monoclinic zirconium disilicide (P2₁/m, no. 11)
functional: DFT (PBEsol)
elastic Debye temperature: 586.6 K
observed: ZrSi2 (Cmcm): Debye temperature = 678 K

Cd7Se5Te2 (R3m), neutral Cd-on-Te antisite (site 2 of 2), 42-atom cell, from the pure elements
functional: r2SCAN+D3(BJ)
formation energy: 2.85 eV

hexagonal BaSi₄O₉ (P6̄c2, no. 188)
functional: DFT-LDA
remark: doubtful: it includes the strain energy of another functional's geometry
formation energy: -3.25 eV/atom

Rh2CoAl (P3m1), (11-20) surface, 4.0 Å film
functional: HSE06 hybrid DFT
computed band gap: 0.00 eV

orthorhombic ordered In₀.₄Ga₀.₆As₀.₆Sb₀.₄ (1 0 0) surface (Imm2, no. 44), thickness t = 4.2 Å
functional: DFT-LDA
ionization potential: 5.12 eV

orthorhombic Ac₂CsF₇ (1 0 0) surface (Cmmm, no. 65), thickness t = 11.6 Å
functional: DFT (PBEsol)
electron affinity: 1.67 eV

trigonal strontium zinc oxide (101̄0) surface (P3₁21, no. 152), thickness t = 16.3 Å
functional: rigid-ion Morse (force field)
surface energy: 1.11 J/m2

monoclinic Ru₃Ca₂O₈ (1 1 0) surface (C2/m, no. 12), thickness t = 9.9 Å
functional: DFT (PBEsol)
magnetic moment: 0.00 μB/atom

tetragonal IrHf₂ (0 0 1) surface (I4/mmm, no. 139), thickness t = 20.8 Å
functional: r2SCAN meta-GGA
surface energy: 2.21 J/m2

orthorhombic Ni₂Co₅Rh (1 0 0) surface (Pmmn, no. 59), thickness t = 10.1 Å
functional: DFT (PBEsol)
surface energy: 2.46 J/m2

HfZrSn (P-62m), (10-10) surface, 6.7 Å film
functional: DFT (PBEsol)
work function: 3.98 eV

Ba2Y2O5 (C2/m), (010) surface, 6.4 Å film
functional: MACE-MPA-0+D3(BJ) (machine-learned potential)
surface energy: 0.96 J/m2

Cs3KNa4Se2Te2 (I4mm)
functional: HSE06 hybrid DFT
remark: doubtful: it includes the strain energy of another functional's geometry
energy of mixing from K2Na2SeTe and Cs2Na2SeTe in the P4mm structure: 4.424 meV/atom

orthorhombic Al₂Ag₃Ni₂Cu (Pmm2, no. 25)
functional: r2SCAN meta-GGA
volume: 14.0 Å³/atom

Au2AgCuIn (R3m), (11-20) surface, 8.9 Å film
functional: r2SCAN meta-GGA
work function: 4.36 eV

NbVO5 (Pnma), Ge substituting for V, 1 in 4
functional: DFT (PBEsol)
computed widest gap near the Fermi level: 2.049 eV
computed gap between filled and empty levels: 0.000 eV

tetragonal AgZrHf (1 0 0) surface (P4/nmm, no. 129), thickness t = 4.6 Å
functional: HSE06 hybrid DFT
density of states within about 0.2 eV of the Fermi level: 0.957 states/eV per atom

hexagonal Ti₃Zr₃Ge₂Si (101̄0) surface (P6̄2m, no. 189), thickness t = 6.1 Å
functional: HISS
density of states within about 0.2 eV of the Fermi level: 0.780 states/eV per atom

orthorhombic GaIn₂BSb₄ (Pmm2, no. 25), neutral Ga-on-In antisite, pure-element reservoirs, 32-atom supercell
functional: DFT-LDA
remark: doubtful: it includes the strain energy of another functional's geometry
formation energy: -0.06 eV

orthorhombic ordered Rb₀.₅Li₀.₅Cl (1 0 0) surface (Cmcm, no. 63), thickness t = 8.2 Å
functional: HSEsol
electron affinity: 1.49 eV

hexagonal SnFe₃Hf₂ (P6₃/mmc, no. 194), neutral Hf vacancy defect, 36-atom supercell
functional: WC
remark: doubtful
net spin moment of the cell: 25.76 μB

orthorhombic Nb₈Ge (0 1 0) surface (Fmmm, no. 69), thickness t = 9.7 Å
functional: HSE06 hybrid DFT
remark: doubtful: it includes the strain energy of another functional's geometry
surface energy: 2.80 J/m2

monoclinic PtIrBaS₂O₄ (C2, no. 5)
functional: DFT (PBEsol)
computed band gap: 0.00 eV

rhombohedral Mo₃Ta₂ (0001) surface (R3̄m, no. 166), thickness t = 18.5 Å
functional: AM05
work function: 3.43 eV

tetragonal AlZn₂Mg₂ (1 0 0) surface (P4/mbm, no. 127), thickness t = 13.2 Å
functional: HSE06 hybrid DFT
computed band gap: 0.00 eV

trigonal SnPb₂STe₂ (112̄0) surface (P3̄m1, no. 164), thickness t = 8.8 Å
functional: r2SCAN meta-GGA
ionization potential: 4.57 eV

monoclinic AlCu₄WTi₂ (P2₁/m, no. 11)
functional: rev-vdW-DF2
remark: doubtful: it includes the strain energy of another functional's geometry
formation energy: -0.03 eV/atom

Cs2NaVO4 (P21/m), (010) surface, 15.3 Å film
functional: vdW-DF-cx
electron affinity: 1.19 eV

monoclinic ScLiAs₂O₇ (C2, no. 5), S-on-O substitution (site 1 of 4), 1 in every 21 substituted
functional: HSE06 hybrid DFT
computed widest gap near the Fermi level: 5.095 eV
computed gap between filled and empty levels: 5.095 eV

hexagonal Os₂U (101̄0) surface (P6₃/mmc, no. 194), thickness t = 4.7 Å
functional: optPBE-vdW
density of states within about 0.2 eV of the Fermi level: 2.130 states/eV per atom

tetragonal AgAu₉Mg₂ (P4/mmm, no. 123)
functional: OFR2
density of states within about 0.4 eV of the Fermi level: 0.299 states/eV per atom

tetragonal Pd₈Mo (1 1 0) surface (I4/mmm, no. 139), thickness t = 11.6 Å
functional: TM
density of states within about 0.2 eV of the Fermi level: 0.956 states/eV per atom